DFT results

r2SCAN meta-GGA predicts that Cs4Mg2SnSi in Amm2 has an E_f of -0.1 eV atom⁻¹.
r2SCAN meta-GGA gives the (100) surface of CaPdPtGe2 in P4/nmm (8.6 Å film) a workfunction of 4.1 eV.